Simulation summary

Task: estimate the r²SCAN result for the Ta-Au compound TaAu5 (#38).
Answer: formation energy 0.0 eV/atom

Q: What does SevenNet-l3i5 (machine-learned potential) give for Zr2TaNb2VN2 (I4mm)?
A: The volume is 15 Å³ per atom.

Task: estimate the HSE06 result for the V-Mo compound V11Mo (#71).
Answer: calculated Eg 0.0 eV

Q: What does PBEsol give for the (100) surface of TlGaSe2 (I4/mcm) (4.0 Å film)?
A: The ionisation energy is 5.6 eV.

Q: What does mBEEF give for the Sc-Mn-Co-Al compound Sc2MnCo2Al (#12)?
A: The DOS near EF (about ±0.4 eV) is 0.808 states/eV per atom, the spin polarization near EF is -29.27 % and the maximum site-projected spin moment is 2.971 μ_B.

Task: estimate the r²SCAN result for Ta4OsRu3 (C2).
Answer: ρ 15.80 g/cm³, average nearest-neighbor distance ⟨dNN⟩ 2.689 Å, lattice parameter a 5.409 Å, cell length b 9.244 Å, c-axis length 5.412 Å and angle between the a and c axes of the conventional cell 109.0 deg

Task: estimate the PBEsol result for the (11-20) surface of InGaAl3P5 (R3m) (7.8 Å film).
Answer: electron affinity (EA) 4.3 eV

Task: estimate the r²SCAN result for Al substituting for Ge (site 3 of 7) in Ge7C (Pm) (1 in 28).
Answer: DOS near EF (about ±0.4 eV) 0.111 states/eV per atom

Q: What does PBEsol give for Te substituting for Br in a sheet of CuC2NH2Br (16.7% Te) (remark: doubtful)?
A: The work function is 4.3 eV.

Task: estimate the PET-MAD-S 1.6 (machine-learned potential) result for ScTi2Zn6 (P6/mmm).
Answer: formation energy -0.3 eV/atom

Task: estimate the rVV10 result for NbNi2SeTe2 (#11) (remark: without LO-TO splitting).
Answer: top zone-centre optical mode 255 1/cm

Q: What does HSE06 give for the magnesium mercury zinc sulfide MgHgZn2S4 (#160)?
A: The calculated minimum vertical band gap is 2.002 eV.